Simulation summary

elemental silicon-I, complex formed by a substitutional Ge atom and a substitutional Au atom, charge +1, spin 1, about Cs symmetry, nucleus: Si with 3 Si at 2.34 to 2.36 Å and 1 Au at 2.43 Å, 2.43 Å from the atom with the most spin by DFT-HSE06 (remark: the ground state is unsure; the isotropic part lacks core polarization) -> ²⁹Si Fermi contact term -43.7 MHz, anisotropic ²⁹Si hyperfine constant b (A∥ = a + 2b) -16.7 MHz
4H-carborundum, complex formed by a Mg atom occupying a Si lattice site and a F atom occupying a C lattice site, 4H polytype, charge 0, spin 1/2, on the hexagonal site of C and the quasi-cubic site of Si, about C1 symmetry, nucleus: Si with 4 C at 1.87 to 1.90 Å, 3.11 Å from the atom with the most spin by r²SCAN on HSE06 geometries (remark: this charge is never the stable one; the isotropic part lacks core polarization) -> ²⁹Si Fermi contact term -19.7 MHz, anisotropic ²⁹Si hyperfine constant b (A∥ = a + 2b) -1.10 MHz
alpha-quartz SiO2 (space group P3221), Ga on Si's site next to P on Si's site, charge +1, spin 1/2, about C1 symmetry, nucleus: Si with 4 O at 1.59 to 1.69 Å, 1.69 Å from the atom with the most spin by DFT-HSE06 (remark: HSE06, which gave the structure, may spread the hole too far; the isotropic part lacks core polarization) -> ²⁹Si Fermi contact term 29.2 MHz, anisotropic ²⁹Si hyperfine constant b (A∥ = a + 2b) -0.64 MHz
β-Si3N4 (space group P63/m), Tc on Si's site, charge -2, spin 1/2, about C1 symmetry, nucleus: Si with 4 N at 1.65 to 1.76 Å, 3.03 Å from the atom with the most spin by DFT-HSE06 (remark: the isotropic part lacks core polarization) -> ²⁹Si Fermi contact term -34.3 MHz, anisotropic ²⁹Si hyperfine constant b (A∥ = a + 2b) -1.33 MHz
sinoite (disilicon dinitride oxide), Co atom occupying a Si lattice site, charge 0, spin 5/2, about C1 symmetry, nucleus: Si with 1 O at 1.60 Å and 3 N at 1.72 to 1.73 Å, 3.21 Å from the atom with the most spin by DFT-HSE06 (remark: the isotropic part lacks core polarization) -> ²⁹Si Fermi contact term -3.30 MHz, anisotropic ²⁹Si hyperfine constant b (A∥ = a + 2b) -0.89 MHz
hafnium(IV) silicate (space group I4$_1$/amd, #141), La atom occupying a Hf lattice site, charge 0, spin 1/2, about C1 symmetry, nucleus: Si with 4 O at 1.61 to 1.66 Å, 2.85 Å from the atom with the most spin by r²SCAN on HSE06 geometries (remark: the defect's images may have set the spin's place; the isotropic part lacks core polarization) -> ²⁹Si Fermi contact term 13.2 MHz, anisotropic ²⁹Si hyperfine constant b (A∥ = a + 2b) -0.50 MHz